DFT results

H4MnO2BrCl (space group Cm) / HSE06 (remark: doubtful: it includes the strain energy of another functional's geometry) / energy of mixing from H4MnO2Cl2 and H4MnO2Br2 in the C2/m structure 2.942 meV/atom